1. V_In near the In₀.₅Ga₀.₅As/InP(001) interface, with the In₀.₅Ga₀.₅As pseudomorphic, 5.1 Å into the In0.5Ga0.5As from interface 1, at a site bonded to 4 As, Fermi level at the VBM of In0.5Ga0.5As, against tetragonal In: HISS (remark: one site in one model; the defect moves or rebonds away from this site; not converged with the cell's size; a hybrid's energy for a metal is a doubtful reference; not checked against measurements) defect formation energy E_f for q = +1 3.32 eV
2. amorphous HfO₂ bearing 6.7 OH groups per square nanometer, surface O atom (bonded to 2 Hf, and to Si of the adsorbate; 1.3 Å below the adsorbate-free surface's top heavy atom) beside reacted SiH2 (turned into H3OSi (with OH from the slab, on O)), surface coverage 0.84 nm⁻²: PBEsol ΔSCF on r²SCAN+rVV10 geometries (remark: its lab check passed, but had no case like this; one small patch, and a learned potential made the glass; other products may be lower) EB(O 1s) (adsorbate-free surface E_vac = 0, calibrated to one experimental line) 535.90 eV, ΔEB(O 1s) relative to the substrate line 1.39 eV
3. cyclo[C(CH₃)CH₂CH₂CH₂CH]* → cyclo[C(CH₃)CH₂CH₂CHCH]* + H* on Ir(100): r²SCAN+rVV10//rev-vdW-DF2 (remark: not checked against measurements) reaction energy with each species adsorbed separately -0.61 eV
4. Li and Y co-doped wurtzite ZnO (4.17% and 4.17% of cation sites, respectively), zero stress, single Zn₄₄Li₂Y₂O₄₈ SQS, lowest-energy unconstrained switching path found, 48 f.u. reversed: r²SCAN+rVV10 (remark: not checked against measurements) transition-state energy for polarization switching, relative to the initial polar state 55.1 meV per formula unit
5. one Si atom on free-standing monolayer h-BN with a six-atom pore (one ring) whose 6 edge atoms are each terminated by one H, at a site where it displaces an atom of the sheet: r²SCAN+rVV10 (remark: bonds of the sheet break open) distance from the centre plane of the sheet 1.17 Å, lateral separation from the defect centre 1.35 Å, distance from the guest Si to the nearest H atom in the sheet 1.51 Å, distance from the guest Si to the nearest B atom in the sheet 2.05 Å
6. an O vacancy near the interface of HfO2/SiO2 on Si(110), 1.2 Å into the amorphous SiO2 from interface 1, the upper (110) face of Si against SiO2, at a site bonded to 2 Si: HISS (remark: one site in one model; one charge is only metastable; the defect moves or rebonds away from this site; not converged with the cell's size; the same calculation in HSE06 missed its lab check) Et − Ev (+1/0), Si -0.82 eV
7. ZrSiO4 [I41/amd], La on Zr's site next to La on Zr's site, charge -1, spin 1/2, about Cs symmetry, nucleus: Si with 4 O at 1.60 to 1.62 Å, 1.62 Å from the atom with the most spin: PBEsol on HSE06 geometries (remark: the isotropic part lacks core polarization) isotropic hyperfine constant a(²⁹Si) 14.6 MHz, anisotropic ²⁹Si hyperfine constant b (A∥ = a + 2b) -0.35 MHz
8. reaction Ti(N(CH3)2)2Cl2* → Ti(CH3NCH2)(N(CH3)2)Cl2* + H* on Al-terminated Al3Ti(110) precovered with 17.1 H per nm², A = 1.4 nm²: RPBE//rev-vdW-DF2 (remark: the barrier may be far too high, as the path may not begin at the reactant's lowest pose; the layer rearranges into a higher form than its reference, and a lower one may exist; the search may have missed a lower arrangement of the layer; the barrier may be too low, as DFT didn't follow the whole path) apparent activation energy relative to the gas-phase reactant 1.88 eV, coverage-induced shift of the transition-state energy from its clean-surface value, both relative to the gas phase 0.34 eV
9. amorphous In-Zn oxide (In:Zn = 2:1), O atom (of a hydroxyl; neighbours Zn at 2.03 Å (which has 4 O), In at 2.17 Å (6 O), In at 2.40 Å (6 O); H at 1.000 Å; 1.0 Å from the defect) at two interstitial H from a split H2 (charge 0; as one H on metal and a hydroxyl; the metals nearest to either H are Zn at 1.6 Å, Zn at 2.4 Å, In at 2.5 Å, Zn at 2.6 Å and In at 2.7 Å): LAK ΔSCF on r²SCAN geometries (remark: a learned potential made the glass) O 1s XPS binding energy shift vs. the mean over O atoms in the defect-free film 1.86 eV
10. rearranged form of fluorinated β-Ga2O3(010), with terminal F and bridging F, recoil ejection of O from the surface, O bound to the surface by 3 O-Ga bonds and 1.75 Å lower than the top atom of the slab, kicked 50° off the outward normal along a random unobstructed azimuth, 1.37 nm² lateral cell, 0 K: r²SCAN+rVV10 on r²SCAN geometries (remark: not checked against measurements) ΔE for removal of neutral O to infinity (all atoms frozen) 8.09 eV
11. zincblende gallium(III) arsenide [F4̄3m, #216], vacancy–hydrogen defect pair (V_As–Hᵢ), net spin moment: 1 μB for charge -1, 0 μB for charge -2: DD-r²SCAN (remark: one charge is never the lowest (negative U); the same atoms are lower as another defect) (-1/-2) CTL above the VBM 1.01 eV, (-1/-2) CTL below the CBM 0.34 eV
12. free-standing monolayer 1H-MoS₂ at 2% biaxial tension with two S vacancies, one in each face and as close as possible, plus one adsorbed Pt atom, at the saddle point for penetration through the sheet: r²SCAN+rVV10 (remark: the spin state depends on the k-mesh; the top is a crossing of two electronic states) atomic moment of platinum by Hirshfeld analysis 0.00 μB, spin moment of the whole cell (N↑ − N↓) 0.0 μB
13. solid Hf(C16H34N2O2)2 (C16H34N2O2 has SMILES CN(CCN(C)CC([O-])C(C)(C)C)CC([O-])C(C)(C)C), P1̄ molecular crystal, 2 f.u. per primitive unit cell, hypothetical packing using the Zr analogue as template, disorder reduced to one ordered configuration: PBE0-D4//rev-vdW-DF2 (remark: the same calculation in rev-vdW-DF2 missed its lab check on differences between like compounds) magnitude of the static lattice energy (vibrations neglected) 127.8 kJ mol⁻¹, latent heat of sublimation at 298 K, estimated by subtracting 2RT from the static energy 122.9 kJ mol⁻¹, ΔE_disp (D4 part of the static sublimation energy) 154.5 kJ mol⁻¹
14. amorphous Ga-Zn oxide (Ga:Zn = 5:1), O atom (neighbours Ga at 1.85 Å (which has 4 O), Ga at 1.92 Å (4 O), Ga at 1.97 Å (4 O); 1.42 Å from the defect) at an O vacancy (charge +2; the missing O was bonded to 3 Ga; nearest metals Ga at 2.0 Å, Ga at 2.2 Å, Ga at 2.2 Å, Ga at 3.1 Å and Ga at 3.6 Å), 1 eV broadening, energy scale calibrated to ZnO's measured peak: LAK with a full core hole on r²SCAN geometries (remark: not checked against measurements; a learned potential made the glass) X-ray absorption cross-section σ at O K-edge peak 1 of 3 1.13 Mb, oxygen K-edge photoabsorption cross section at peak 2 of 3 0.65 Mb, absolute height of the 3rd of 3 oxygen K-edge absorption peaks 0.52 Mb
15. a 5-atom Ta cluster on bare β-Si3N4(0001), lowest flat-lying form: r²SCAN+rVV10 (remark: the surface is metastable, as it has a lower form; the flat form isn't level) shortest Ta-Ta bond length in the cluster 2.47 Å, nearest-neighbor distance to a surface N atom 1.95 Å, net atomic charge summed over the cluster, Bader method 5.37 e, sum of the Hirshfeld spin moments of the cluster atoms 1.5 μB, metal–support adhesion energy of the whole cluster, with the free cluster held in its adsorbed shape (positive if bound) 26.64 eV
16. TiTaN2 [I41/amd], interstitial Zn, an ordered alloy: RPBE on r²SCAN geometries (remark: not checked against measurements) E_sol(Zn) vs. bulk Zn 8.80 eV
17. 4H-SiC [P63mc], Si on C's site next to Si on C's site, in its lowest form at each charge: HSE06 (remark: not checked against measurements) formation energy relative to the unstrained crystal at -1.5% hydrostatic volume strain, charge +2, Fermi energy at the valence band edge 580 meV, formation energy relative to the unstrained crystal at +1.5% hydrostatic volume strain, charge +2, Fermi energy at the valence band edge -569 meV, E_form(ε_biax = -2%) − E_form(ε_biax = 0), (001) plane, q = +2, EF = EV 1206 meV, E_form(ε_biax = +2%) − E_form(ε_biax = 0), (001) plane, q = +2, EF = EV -878 meV, formation energy at -1% strain under [100] uniaxial stress relative to the unstrained crystal, charge state +2, energetically most favourable orientation, Fermi level at the valence band maximum 118 meV, formation energy at +1% strain under [100] uniaxial stress relative to the unstrained crystal, charge state +2, energetically most favourable orientation, Fermi level at the valence band maximum -247 meV
18. gas-phase dissociative electron attachment e⁻ + SeMe(NEt2) → SeMe⁻ + NEt2: PBE0-D3(BJ)//ωB97X-D3(BJ) (remark: not checked against measurements) thermodynamic threshold (T = 0 K) 0.28 eV
19. O3 adsorbed on hydroxylated tetragonal SrTiO3(001), SrO-ended, with 3.3 OH that bridge two Sr and 3.3 lattice OH per nm², coverage 0.83 per nm², intact: rev-vdW-DF2//r²SCAN+rVV10 (remark: not checked against measurements; the gap nearly closes, so it's sensitive to the cell and method; the real surface's reconstruction is left out; the surface is metastable, as it has a lower form; at best metastable, as a reacted form is lower in r2SCAN+rVV10) binding energy to the surface (negative if bound) -0.89 eV
20. ordered In₀.₂₅Al₀.₇₅As [P4̄3m, #215], lithium interstitial (Liᵢ), ordered phase of the alloy: HSE06 + a hydrogenic model with r²SCAN's band mass (remark: a lower state may be missing; this method missed its lab check) (+1/0) CTL above the VBM 2.10 eV, (+1/0) CTL below the CBM 0.06 eV
21. homogeneous gas-phase protolytic reaction between Mo(OH)₃Cl₂ and H₂O producing Mo(OH)₄Cl and HCl: transition-state theory with Eckart tunneling on PW6B95-D3(BJ)//ωB97X-D3(BJ) (remark: the same calculation in ωB97M-V missed its lab check on rates) log10 of the bimolecular rate constant in cm³/(molecule·s) at 100 °C (high-pressure limit) -17.2, log10 of the bimolecular rate constant in cm³/(molecule·s) at 200 °C (high-pressure limit) -16.5, log10 of the bimolecular rate constant in cm³/(molecule·s) at 300 °C (high-pressure limit) -16.0, log10 of the bimolecular rate constant in cm³/(molecule·s) at 400 °C (high-pressure limit) -15.6
22. dangling bond on an As atom bonded to two Ga and one As, near the interface of Al₂O₃ deposited on the As-terminated GaAs(001) surface, 1.2 Å into the GaAs from interface 1, the upper As-terminated (001) face of GaAs against Al2O3, total charge 0, reaction: As• + H2O → As-OH + H: HISS + transition-state theory with a kT/h prefactor (remark: one path at one site in one model; the released atom ends up bonded, not free; not checked against measurements) log10 of the ZPE-corrected forward rate constant in s⁻¹ at 125 °C 2.1, log10 of the ZPE-corrected forward rate constant in s⁻¹ at 400 °C 6.8, zero-point-corrected log10 of the reverse reaction rate in s⁻¹ at 125 °C -0.8, zero-point-corrected log10 of the reverse reaction rate in s⁻¹ at 400 °C 5.0
23. bare Ti(0001), N atom (in C5H14NSi; bonded to 2 C and Si, and to Ti of the surface) of reacted SiMe3(NMe2) (split into C5H14NSi (on Ti) and H (on Ti)), coverage 0.84 per nm²: RPBE ΔSCF on r²SCAN+rVV10 geometries (remark: its lab check passed, but had no case like this; other products may be lower) EB(N 1s) (EF = 0, calibrated to one experimental line) 399.43 eV
24. TaAl3 [I4/mmm], D022 structure, in shear on (001) along [010], other stresses relaxed: r2SCAN (remark: past the first instability in r2SCAN) strain normal to the shear plane at 24.5% shear strain 4.6 %, strain normal to the shear plane at 28% shear strain 5.8 %, strain normal to the shear plane at 30% shear strain 6.5 %, strain normal to the shear plane at 31.5% shear strain 7.0 %, strain normal to the shear plane at 33.2% shear strain 7.6 %